{"formula": "cubic barium magnesium tungstate", "sg": "Fm3̄m, no. 225", "case": "temperature: 300, mass of: Mg, mass: 55.9", "xc": "Boltzmann equation in PET-MAD, on a structure that the potential relaxed and DFT didn't, with Mg's mass set to 55.9", "orientationally averaged κ_ph at T = 300 K from the BTE with a machine-learned force field and an artificial mass for one element [W/m-K]": 6.62, "lattice thermal conductivity along the most conductive direction at 300 K from the Boltzmann transport equation (machine-learned potential, atomic mass of one element changed) [W/m-K]": 6.62, "lattice thermal conductivity along the least conductive direction at 300 K (BTE, machine-learned potential, atomic mass of one element changed) [W/m-K]": 6.62, "κ_lat anisotropy (max/min) at 300 K from the phonon BTE using an ML potential, with mass substitution on one element": 1.00, "MLIP-BTE mean phonon thermal conductivity κ_ph at 300 K with no isotopic disorder and the atomic mass of one element replaced [W/m-K]": 6.71, "mean relative phonon linewidth at 300 K (BTE, machine-learning potential, one element's mass changed) [%]": 1.39}
{"formula": "Ca3VO4", "sg": "Pm-3m", "case": "temperature: 300, mass of: V, mass: 200.0", "xc": "Boltzmann equation in PET-OMat, on a structure that the potential relaxed and DFT didn't, with V's mass set to 200", "orientationally averaged κ_ph at T = 300 K from the BTE with a machine-learned force field and an artificial mass for one element [W/m-K]": 5.86, "lattice thermal conductivity along the most conductive direction at 300 K from the Boltzmann transport equation (machine-learned potential, atomic mass of one element changed) [W/m-K]": 5.86, "lattice thermal conductivity along the least conductive direction at 300 K (BTE, machine-learned potential, atomic mass of one element changed) [W/m-K]": 5.86, "κ_lat anisotropy (max/min) at 300 K from the phonon BTE using an ML potential, with mass substitution on one element": 1.00, "MLIP-BTE mean phonon thermal conductivity κ_ph at 300 K with no isotopic disorder and the atomic mass of one element replaced [W/m-K]": 5.90, "mean relative phonon linewidth at 300 K (BTE, machine-learning potential, one element's mass changed) [%]": 4.12}
{"formula": "trigonal Hg1 Mg1 S2", "sg": "P3m1, no. 156", "case": "temperature: 300, mass of: Mg, mass: 54.9", "xc": "Boltzmann equation in PET-MAD, on a structure that the potential relaxed and DFT didn't, with Mg's mass set to 54.9", "orientationally averaged κ_ph at T = 300 K from the BTE with a machine-learned force field and an artificial mass for one element [W/m-K]": 2.27, "lattice thermal conductivity along the most conductive direction at 300 K from the Boltzmann transport equation (machine-learned potential, atomic mass of one element changed) [W/m-K]": 3.04, "lattice thermal conductivity along the least conductive direction at 300 K (BTE, machine-learned potential, atomic mass of one element changed) [W/m-K]": 0.73, "κ_lat anisotropy (max/min) at 300 K from the phonon BTE using an ML potential, with mass substitution on one element": 4.15, "MLIP-BTE mean phonon thermal conductivity κ_ph at 300 K with no isotopic disorder and the atomic mass of one element replaced [W/m-K]": 2.34, "mean relative phonon linewidth at 300 K (BTE, machine-learning potential, one element's mass changed) [%]": 4.56}
{"formula": "rhombohedral Cs1 Cu3 In6 Si1 Te13", "sg": "R3, no. 146", "case": "temperature: 300, mass of: Cs, mass: 204.4", "xc": "Boltzmann equation in PET-MAD, on a structure that the potential relaxed and DFT didn't, with Cs's mass set to 204.4", "orientationally averaged κ_ph at T = 300 K from the BTE with a machine-learned force field and an artificial mass for one element [W/m-K]": 0.94, "lattice thermal conductivity along the most conductive direction at 300 K from the Boltzmann transport equation (machine-learned potential, atomic mass of one element changed) [W/m-K]": 0.96, "lattice thermal conductivity along the least conductive direction at 300 K (BTE, machine-learned potential, atomic mass of one element changed) [W/m-K]": 0.90, "κ_lat anisotropy (max/min) at 300 K from the phonon BTE using an ML potential, with mass substitution on one element": 1.07, "MLIP-BTE mean phonon thermal conductivity κ_ph at 300 K with no isotopic disorder and the atomic mass of one element replaced [W/m-K]": 0.94, "mean relative phonon linewidth at 300 K (BTE, machine-learning potential, one element's mass changed) [%]": 1.66}
{"formula": "triclinic As5 Cd1 Cu1 Si3", "sg": "P1, no. 1", "case": "temperature: 300, mass of: Cd, mass: 65.0", "xc": "Boltzmann equation in PET-MAD, on a structure that the potential relaxed and DFT didn't, with Cd's mass set to 65", "orientationally averaged κ_ph at T = 300 K from the BTE with a machine-learned force field and an artificial mass for one element [W/m-K]": 10.32, "lattice thermal conductivity along the most conductive direction at 300 K from the Boltzmann transport equation (machine-learned potential, atomic mass of one element changed) [W/m-K]": 10.91, "lattice thermal conductivity along the least conductive direction at 300 K (BTE, machine-learned potential, atomic mass of one element changed) [W/m-K]": 9.72, "κ_lat anisotropy (max/min) at 300 K from the phonon BTE using an ML potential, with mass substitution on one element": 1.12, "MLIP-BTE mean phonon thermal conductivity κ_ph at 300 K with no isotopic disorder and the atomic mass of one element replaced [W/m-K]": 10.42, "mean relative phonon linewidth at 300 K (BTE, machine-learning potential, one element's mass changed) [%]": 0.75}
{"formula": "SrZn2P2", "sg": "P-3m1", "case": "temperature: 300, mass of: Sr, mass: 40.1", "xc": "Boltzmann equation in PET-MAD, on a structure that the potential relaxed and DFT didn't, with Sr's mass set to 40.1", "orientationally averaged κ_ph at T = 300 K from the BTE with a machine-learned force field and an artificial mass for one element [W/m-K]": 6.68, "lattice thermal conductivity along the most conductive direction at 300 K from the Boltzmann transport equation (machine-learned potential, atomic mass of one element changed) [W/m-K]": 7.22, "lattice thermal conductivity along the least conductive direction at 300 K (BTE, machine-learned potential, atomic mass of one element changed) [W/m-K]": 5.61, "κ_lat anisotropy (max/min) at 300 K from the phonon BTE using an ML potential, with mass substitution on one element": 1.29, "MLIP-BTE mean phonon thermal conductivity κ_ph at 300 K with no isotopic disorder and the atomic mass of one element replaced [W/m-K]": 6.92, "mean relative phonon linewidth at 300 K (BTE, machine-learning potential, one element's mass changed) [%]": 2.03}
{"formula": "MgGa2GeN4", "sg": "I-42m", "case": "temperature: 300, mass of: N, mass: 32.0", "xc": "Boltzmann equation in PET-MAD, on a structure that the potential relaxed and DFT didn't, with N's mass set to 32", "orientationally averaged κ_ph at T = 300 K from the BTE with a machine-learned force field and an artificial mass for one element [W/m-K]": 66.06, "lattice thermal conductivity along the most conductive direction at 300 K from the Boltzmann transport equation (machine-learned potential, atomic mass of one element changed) [W/m-K]": 66.08, "lattice thermal conductivity along the least conductive direction at 300 K (BTE, machine-learned potential, atomic mass of one element changed) [W/m-K]": 66.03, "κ_lat anisotropy (max/min) at 300 K from the phonon BTE using an ML potential, with mass substitution on one element": 1.00, "MLIP-BTE mean phonon thermal conductivity κ_ph at 300 K with no isotopic disorder and the atomic mass of one element replaced [W/m-K]": 70.10, "mean relative phonon linewidth at 300 K (BTE, machine-learning potential, one element's mass changed) [%]": 0.26}
{"formula": "cubic Li1 Sn1 Y1", "sg": "F4̄3m, no. 216", "case": "temperature: 300, mass of: Li, mass: 60.0", "xc": "Boltzmann equation in PET-MAD, on a structure that the potential relaxed and DFT didn't, with Li's mass set to 60", "orientationally averaged κ_ph at T = 300 K from the BTE with a machine-learned force field and an artificial mass for one element [W/m-K]": 3.62, "lattice thermal conductivity along the most conductive direction at 300 K from the Boltzmann transport equation (machine-learned potential, atomic mass of one element changed) [W/m-K]": 3.62, "lattice thermal conductivity along the least conductive direction at 300 K (BTE, machine-learned potential, atomic mass of one element changed) [W/m-K]": 3.62, "κ_lat anisotropy (max/min) at 300 K from the phonon BTE using an ML potential, with mass substitution on one element": 1.00, "MLIP-BTE mean phonon thermal conductivity κ_ph at 300 K with no isotopic disorder and the atomic mass of one element replaced [W/m-K]": 3.78, "mean relative phonon linewidth at 300 K (BTE, machine-learning potential, one element's mass changed) [%]": 1.60}
{"formula": "ZrSnO4", "sg": "Cmmm", "case": "temperature: 300, mass of: Sn, mass: 91.2", "xc": "Boltzmann equation in PET-MAD, on a structure that the potential relaxed and DFT didn't, with Sn's mass set to 91.2", "orientationally averaged κ_ph at T = 300 K from the BTE with a machine-learned force field and an artificial mass for one element [W/m-K]": 29.68, "lattice thermal conductivity along the most conductive direction at 300 K from the Boltzmann transport equation (machine-learned potential, atomic mass of one element changed) [W/m-K]": 40.46, "lattice thermal conductivity along the least conductive direction at 300 K (BTE, machine-learned potential, atomic mass of one element changed) [W/m-K]": 22.56, "κ_lat anisotropy (max/min) at 300 K from the phonon BTE using an ML potential, with mass substitution on one element": 1.79, "MLIP-BTE mean phonon thermal conductivity κ_ph at 300 K with no isotopic disorder and the atomic mass of one element replaced [W/m-K]": 30.48, "mean relative phonon linewidth at 300 K (BTE, machine-learning potential, one element's mass changed) [%]": 1.23}